Mg substituting for Ru at the Σ3 (111)[1-10] symmetric tilt grain boundary in RuAl with the CsCl structure, most favorable segregation site, 1 solute per 0.62 nm²
functional: r²SCAN
shortest Mg-Al distance from the solute: 2.69 Å
shortest Mg-Ru distance from the solute: 2.84 Å
Bader charge of the Mg solute: 1.58 e
Voronoi volume of the Mg solute: 14.6 Å³